According to r²SCAN, the Ge–F complex (Ge_Si–F_i) in diamond cubic Si (Fd-3m) (charge +1) (remark: such values missed their lab check; one k-point can split like atoms by about 0.3 eV; the frozen core may make Si's shifts 10 to 20% too large) has a defect-induced change in the 2p binding energy of one silicon atom 1.3 Å from the center of the defect (initial-state model, relative to the perfect crystal) of 1.49 eV, an average initial-state Si 2p core-level shift (CLS, binding-energy scale) from pristine bulk for 2 atoms in the shell 3.0 Å from the defect center, lower in value of the shell's 2 environments of 0.39 eV, an initial-state Si 2p core-level shift (CLS, binding-energy scale) from pristine bulk for one atom in the shell 3.0 Å from the defect center, higher in value of the shell's 2 site classes of 1.45 eV, an initial-state Si 2p core-level shift (CLS) in binding energy vs. pristine bulk, mean over 2 atoms 3.2 Å from the defect centre of 0.28 eV, a defect-induced change in the 2p binding energy of one silicon atom 3.6 Å from the center of the defect (initial-state model, relative to the perfect crystal) of 0.30 eV and an initial-state Si 2p core-level shift (CLS) in binding energy vs. pristine bulk, mean over 2 atoms 3.7 Å from the defect centre of 0.29 eV.